Task: estimate the r2SCAN result for Ca2MnSbO6 (C2/m) (+1.2% shear strain between [001] and [010]) (remark: not the ground state).
Answer: magnetic moment 0.40 μ_B/atom

Task: estimate the HISS result for ScAgSnS4 (Imma).
Answer: calculated lowest direct band-gap energy E<sub>dir</sub> 1.461 eV

Task: estimate the r2SCAN result for orthorhombic In<sub>5</sub>Lu<sub>3</sub> (Cmmm) (on the lattice of Sc3In5).
Answer: mean distance to the closest neighbouring atom 3.090 Å and ⟨d<sub>NN</sub>⟩ (Lu site, 12-fold coordination) 3.177 Å

Q: What does rev-vdW-DF2 give for monoclinic GeF<sub>4</sub> (C2/c)?
A: The m<sub>e</sub>* is 0.76 m₀.